Compound	Space group	Case	Functional	Remark	Result
InGaZnO4 with an amorphous structure	-	Zn atom (bonded to 4 O; 3.64 Å from the defect) at an O vacancy holding two H (charge 0; as two H on metals; the missing O was bonded to 2 In, 1 Ga and 1 Zn; nearest metals Ga at 2.1 Å, In at 2.2 Å, Zn at 2.3 Å, In at 2.5 Å and Zn at 3.2 Å)	r2SCAN meta-GGA	such values missed their lab check; a learned potential made the glass	⁶⁷Zn quadrupolar coupling constant C_Q -21.5 MHz; quadrupolar asymmetry parameter ηQ 0.80
Si-I	-	hafnium at a substitutional site (Hf_Si), neutral charge state, relaxed off-site Hf configuration	PBEsol (partly with r2SCAN force constants) + T-matrix	not checked against measurements; from a small supercell, whose images affect the defect strongly	resonant frequency of phonon–defect scattering 1.7 THz
Al,Ti-codoped polar orthorhombic (Pca2_1) HfO2 with Al on 6.25% and Ti on 3.12% of the cation sites and compensating vacancies on 1.56% of the O sites	-	stress-free, one Hf29Al2TiO63 SQS, monodomain, 1 = long axis, 3 = polarization direction with fluorite as the nonpolar reference	r2SCAN meta-GGA	not checked against measurements; uncertain, as one strain is very soft	d33 -2.0 pm/V; d31 -11.6 pm/V; d32 -1.6 pm/V; d15 -13.3 pm/V; d24 13.3 pm/V
the gas-phase dissociation CH2FCN → CH2CN + F	-	parent molecule: fluoroacetonitrile	r2SCAN-D4//ωB97X-D3(BJ)	not checked against measurements	BDE at 0 K 3.94 eV
amorphous HfO2 on amorphous Al2O3	-	Al atom (bonded to 4 O at 1.75 to 1.80 Å; 1.6 Å from the defect's centre; 0.9 Å into the amorphous Al2O3 from the interface) at an O vacancy (charge +2; 1.0 Å into the amorphous Al2O3 from the interface) in a stack	PBEsol ΔSCF on HSE06 geometries	atoms' shifts narrowly missed their lab check; one small model of the interface; includes a wider rearrangement of the stack; the frozen core made Al's shifts 12% off in test molecules	XPS binding-energy shift of Al 2p from the same atom's defect-free value 0.66 eV; initial-state part of the defect-induced Al 2p BE shift (same atom, with vs. without the defect) 0.68 eV; core-hole screening contribution to the Al 2p shift with respect to the same atom in the absence of the defect -0.02 eV
gaseous AsH2Et	-	-	PBE0-D3(BJ)	-	electric dipole moment 1.07 D; HOMO eigenvalue -7.18 eV; calculated ΔE_HOMO-LUMO 6.88 eV; ZPE 213.2 kJ mol⁻¹; standard entropy S° at 298 K 302 J/(mol K); harmonic frequency of the mode with the highest IR intensity 2185 1/cm
Si-doped polar orthorhombic Hf0.5Zr0.5O2 (Pca2₁) with Si on 6.25% of cation sites	-	ε_biax = 0%, (111) film, one Hf15Zr15Si2O64 SQS, monodomain, axes: 1 long, 3 along P (P = 0 in fluorite)	DFT-LDA	not checked against measurements	elastic stiffness constant C44 69 GPa; elastic stiffness constant C55 40 GPa; elastic stiffness constant C66 100 GPa
dissociation of aqueous [Sb(H2PO4)(OH)2(H2O)2] into [Sb(HPO4)(OH)2(H2O)]⁻, H⁺ and H2O	-	ligand, in any protonation state: phosphate	PBE0-D3(BJ)/SMD//B3LYP-D4 with 12 explicit outer waters	the same calculation in ωB97M-V/SMD missed its lab check; the method's mean absolute error on like measurements is 2.2 log units	−log₁₀ Ka (T = 25 °C) 0.2
methyl-functionalized amorphous SiO2 (model of SiOCH) with 2.8 Si-CH3/nm² and 1.4 OH/nm²	-	reaction O-H* + Ru(EtCp)2 → O-Ru(EtCp)* + EtCpH (Ru(EtCp)2 = bis(ethylcyclopentadienyl)ruthenium) at a full inhibitor layer of tris(dimethylamino)(methyl)silane (bound by SiMe(NMe2)3 + H* → SiC5H15N2* + C2H7N; 0.7 per nm²), lateral cell area 1.45 nm², under 10 Pa of gas	transition-state theory on rev-vdW-DF2//r2SCAN+rVV10	not checked against measurements; one patch of a glass that a learned potential made; the slab may have a lower form; with estimated vibrations	log10(r_net / s⁻¹) per site at 150 °C, competing reactions neglected -24.9; log10(r_net / s⁻¹) per site at 250 °C, competing reactions neglected -19.3; log10(r_net / s⁻¹) per site at 350 °C, competing reactions neglected -15.7
gas-phase ion-pair formation e⁻ + ZnH(SMe) → Zn(SMe)⁺ + H⁻ + e⁻	-	-	ωB97M-V//ωB97X-D3(BJ)	not checked against measurements	thermochemical onset at 0 K 10.35 eV
the gas-phase ion-pair formation e⁻ + SeMe(CF3) → Se(CF3)⁻ + CH3⁺ + e⁻	-	-	ωB97M-V//ωB97X-D3(BJ)	not checked against measurements	thermochemical onset at 0 K 9.63 eV
HBr attack on a Ga(OH)2(H2O)-PH2 cluster representing GaP with Ga–P bond rupture in aqueous medium	-	reactants plus 3 explicit H2O, preformed etchant complex conc. 1 M, incoming group attaches to the metal first	PBE0-D3(BJ)/SMD//B3LYP-D4	this method missed its lab check; in ωB97M-V/SMD it lies below a neighboring minimum, so is no barrier from that side; includes the metal's uptake of water; the metal may hold too few waters	Gibbs free energy change from the isolated reactants to transition state 3 (gallium–phosphorus bond scission) at 25 °C -24.1 kJ mol⁻¹
free-standing (110) slab of tetragonal (P42/nmc) ZrO2 with 8 cation layers	-	planes indexed using lattice constants 3.6, 3.6, 5.2 Å, after adsorption of 2 H2O on each face of the 26 Å² cell	PBEsol on r2SCAN+rVV10 geometries	not checked against measurements; sensitive to the arrangement of H	abs. face-to-face vacuum-level offset 0.00 eV
gaseous FNO	-	name: nitrosyl fluoride	binary-encounter-Bethe (BEB) theory on Hartree-Fock orbitals with an ωB97M-V threshold	not checked against measurements	kiz (Maxwellian, Te = 2 eV) 1.1e-17 m³/s; kiz (Maxwellian, Te = 3 eV) 1.6e-16 m³/s; kiz (Maxwellian, Te = 5 eV) 1.7e-15 m³/s; kiz (Maxwellian, Te = 10 eV) 1.4e-14 m³/s
bare Ru(0001)	-	reaction [C2H5O]* + Hf(OtBu)4 → OtBu* + [C2H5O]Hf(OtBu)3 (Hf(OtBu)4 = tetrakis(tert-butoxo)hafnium) at a full inhibitor layer of ethanol (bound by EtOH → C2H5O* + ½ H2; 5.7 per nm²), less one molecule per cell,, 1.57 nm² cell	r2SCAN+rVV10	not checked against measurements	reaction energy with the products still adsorbed, referenced to the separated reactants 0.16 eV
α-Al2O3	R-3c	Fe on Al's site, charge +1, spin 1, about C1 symmetry, nucleus: Fe with 6 O at 1.84 to 1.92 Å, part of the defect and with the most spin	HSE06 hybrid DFT	transition-metal guests' couplings missed their lab check; the orbital term is left out, and may be large	principal value of A(⁵⁷Fe) closest to zero 11.2 MHz; principal value of A(⁵⁷Fe) with the middle absolute value -26.4 MHz; largest-magnitude principal value of the ⁵⁷Fe hyperfine tensor -28.2 MHz; core-polarization contribution to the ⁵⁷Fe isotropic hyperfine coupling constant -34.0 MHz
AlB2-type VB2	P6/mmm, hexagonal	-	RPBE	not checked against measurements	specific Sharvin conductance, (0001) plane 1.15 ×10¹⁵ S/m²; specific Sharvin conductance, (10-10) plane 0.982 ×10¹⁵ S/m²; specific Sharvin conductance, (11-20) plane 0.987 ×10¹⁵ S/m²; specific Sharvin conductance, (10-11) plane 1.03 ×10¹⁵ S/m²; orientation-averaged ballistic conductance per unit area 1.03 ×10¹⁵ S/m²
polar o-ZrO2 with 6.25% of the cations replaced by Er and 1.56% of the O sites left vacant as compensation	-	(001)-oriented film at 0% biaxial strain, single Zr30Er2O63 special quasirandom structure	r2SCAN+rVV10	-	ECN of Er 6.4; mean bond length around Er 2.251 Å; ECN of Zr 6.6; mean bond length around Zr 2.144 Å; ECN of O 3.4; mean bond length around O 2.147 Å
N2 adsorbed on fluorinated monoclinic HfO2(001), with 7.6 bridging F per nm²	-	coverage 0.95 per nm², intact	RPBE-D3//r2SCAN+rVV10	not checked against measurements; one of several forms of this termination; the surface is metastable, as it has a lower form	adsorption energy, defined as E(adsorbate/surface) − E(surface) − E(free adsorbate) -0.23 eV
wurtzite BeO	-	oxygen-site fluorine (F_O), most stable geometry for each charge state	HSE06 hybrid DFT	not checked against measurements	algebraically smallest eigenvalue of Pij, the elastic dipole tensor, in the +1 charge state with EF at the valence-band edge (positive if the crystal expands) 1.0 eV; intermediate principal component of the defect elastic dipole in charge state +1, Fermi energy at the valence-band maximum, positive for a defect that expands the host 1.0 eV; largest principal value of the elastic dipole tensor in charge state +1 with the Fermi level at the VBM (positive for lattice expansion) 6.9 eV
amorphous Si3N4 film surface with NH2 and NH site densities of 4.3 and 4.3 nm⁻², respectively	-	reaction N-H* + Ru(tmm)(CO)3 → N-Ru(CO)3(tmm·H)* (Ru(tmm)(CO)3 = tricarbonyl(trimethylenemethane)ruthenium) at a full inhibitor layer of methanesulfonic acid (bound by MeSO3H + NH2* → CH3SO3* + NH3; 3.4 per nm²), lateral cell area 1.16 nm², under 10 Pa of gas	transition-state theory on ωB97M-V//r2SCAN+rVV10	not checked against measurements; a higher saddle may lie on the way; from a constrained structure, not a true saddle; its edge-sharing tetrahedra may be unusually reactive; one patch of a glass that a learned potential made; the product can fall back, so it assumes a further step that takes 1 s; the slab has a lower form; the true top may be higher; with estimated vibrations	log10(r_net / s⁻¹) per site at 150 °C, competing reactions neglected -27.9; log10(r_net / s⁻¹) per site at 250 °C, competing reactions neglected -22.7; log10(r_net / s⁻¹) per site at 350 °C, competing reactions neglected -19.8
the gas-phase dissociative ionization e⁻ + BCl2(StBu) → BCl(StBu) + Cl⁺ + 2 e⁻	-	-	r2SCAN-D4//ωB97X-D3(BJ)	not checked against measurements	thermochemical onset at 0 K 17.80 eV
HfGa2	I4_1/amd, tetragonal	r2SCAN-relaxed structure	r2SCAN meta-GGA	-	specific Sharvin conductance, (001) plane 0.319 ×10¹⁵ S/m²; specific Sharvin conductance, (100) plane 0.458 ×10¹⁵ S/m²; specific Sharvin conductance, (110) plane 0.467 ×10¹⁵ S/m²; specific Sharvin conductance, (101) plane 0.454 ×10¹⁵ S/m²; specific Sharvin conductance, (111) plane 0.466 ×10¹⁵ S/m²
perovskite phase of CaTiO3	-	(001) film clamped to the lattice of SrRuO3, space group Pmn21, pseudocubic axes a ≤ b	DFT-LDA	not checked against measurements; the cell is polar, so this may be a frozen ferroelectric's response	point-charge polarization with formal ionic charges 19.6 μC/cm²